{"formula": "Cs2Ga2TeS3", "sg": "Cm", "xc": "r2SCAN+rVV10", "energy above hull [meV/atom]": 37, "cohesive energy [eV/atom]": 3.57, "density [g/cm³]": 3.97, "formation energy with spin-orbit coupling [eV/atom]": -1.147}